InGaAl2P2Sb2 (space group P2, no. 3), (001) biaxial strain, ε = -1.2%
functional: PET-OMat-S (machine-learned potential)
E(ε) − E(0): 2.062 meV/atom
average in-plane normal stress (+ tensile, − compressive): -1.048 GPa

LaTi2CoIr (space group Cmcm)
functional: MACE-MPA-0 (machine-learned potential)
ΔH_f: -0.53 eV/atom

YZr2Au (space group P4mm)
functional: r2SCAN meta-GGA
ρ_calc: 8.220 g/cc
average nearest-neighbor distance: 3.029 angstrom
lattice constant a: 3.346 angstrom
unit-cell edge length c: 8.449 angstrom
average of the 4 shortest interatomic distances from the Au site: 2.923 angstrom

CaTl2Br4 (space group C2/m)
functional: DFT (PBEsol)
average distance from the Br site to its first coordination shell: 3.092 angstrom